{"compound": "B3 aluminum monophosphide", "system": "Li_Al center", "method": "DD-RSH-CAM", "minimum Li–P interatomic distance in charge state -2 [Å]": 2.36, "off-center displacement of Li (charge state -2) [Å]": 0.05}